First-principles data

Within r2SCAN+rVV10, the etch step (*O)3Si(OH) + HF(g) + H2O(g) → (*O)3SiF + H2O(g) + H2O(g) (HF replacing OH, with H2O as the proton's relay) on α-cristobalite SiO2(101) with 4.9 single silanols per nm² (1.63 nm² cell) is found to have a new Si–F bond length in the product of 1.57 angstrom.

The etch step (*Si)SiF3 + F2(g) → *SiF + SiF4(g) (F2 breaking the last Si-Si back bond) on Si(111):H with one H per top Si (cell area 1.15 nm²) was studied in r2SCAN+rVV10, where its new Si–F bond length in the product equals 1.62 angstrom.